crystal, symmetry, method, average DOS within approximately ±0.2 eV of the Fermi level [states/eV per atom]
TaMoRuIr5, No. 25, r²SCAN-L, 0.486